* α-cristobalite SiO2(101) slab bearing 4.9 single silanols (≡Si-OH) per square nanometer of surface, band of the Si-O stretch of OH bonded to Si (mixed with the motion of the slab's own bonds; bend of OH bonded to Si; 5 modes per cell) at the reacting site before the step O-Ru(C5H5)(CO)2* + H2O → O-Ru(OH)(CO)2* + CpH (earlier: RuCpEt(CO)2 binds at O-H and loses Et as C2H6), 1.6 nm² supercell: rev-vdW-DF2 average length of the stretching bonds 1.648 Å